Computed values

Calculations on the neutral O interstitial in HfIrRh$_{2}$ [No. 123] (calculated in a cell of 32 atoms) with DFT (LDA) yield a density of states within about 0.4 eV of the Fermi level of 0.747 states/eV per atom.
With SevenNet-0 (machine-learned potential), we obtain for HfVO$_{4}$ [No. 14] a volume of 10.9 Å³ per atom.